Compound	Case	Method	Remark	Titanium-iodine distance in the activated complex (bond being broken) [angstrom]	Magnitude of the TS imaginary frequency with the slab atoms held fixed [cm⁻¹]	Transition-state net Bader charge of the adsorbate [e]	E_ZPE(TS) − E_ZPE(IS) [eV]
I loss from TiI4* to form TiI3* and I* on the Si-terminated (111) facet of C54-type TiSi2 already bearing 10.3 Cl adatoms per nm²	periodic surface cell of 1.36 square nanometres	rev-vdW-DF2	the layer has a lower arrangement that the search missed; the surface itself rearranges; counts from the reactant's rearranged layer; the top may be too high, as its layer is in a higher form than the reactant's; may include a further rebuilding of the surface	3.00	22	0.22	-0.01